Calculated properties

| formula | symmetry | functional | result |
|---|---|---|---|
| KHClF | Ima2 | r²SCAN | density-of-states mass of conduction electrons 0.50 m₀; 300 K effective density of conduction-band states NC 8.8e+18 cm⁻³; gap to the next-higher conduction band 2.20 eV; hole effective mass mh* 3.8 m₀; hole DOS effective mass 8.1 m₀; effective DOS Nv (T = 300 K) 5.8e+20 cm⁻³ |
| Au5BiPd4 | C2/m, No. 12 | r²SCAN | N(EF) including spin-orbit coupling 0.34 per eV per atom |
| C2KO6Rb2 | C2/m, No. 12 | r²SCAN | net magnetic moment μ 0.09 μ_B/atom |
| MnRhSb | F-43m | r²SCAN | imaginary part of the dielectric constant due to interband transitions at 3 eV 13; imaginary part of the dielectric constant due to interband transitions at 5 eV 7.7 |
| B4Ba2Ir3Rh2 | Fmmm, No. 69 | r²SCAN | free-carrier plasma energy without interband screening 3.18 eV; minimum unscreened plasma energy over polarizations 2.73 eV; ħω of the lowest plasmon 12.79 eV; solar absorptivity of the opaque material 51 %; visible light transmittance of a 10 nm film 30 %; hyperbolic bandwidth 0.00 eV |
| Ba3MnTi2O9 | P-3m1 | HSE | calculated minimum direct band gap 3.01 eV |
| K3Sr2PaS6 | C2/m | HSE | calculated minimum direct band gap 3.45 eV; calculated Eg (with SOC) 3.35 eV; calculated lowest direct bandgap including spin-orbit interaction 3.35 eV |
| CSiV3 | Cmcm, No. 63 | r²SCAN | density of states at the Fermi level 0.58 per eV per atom |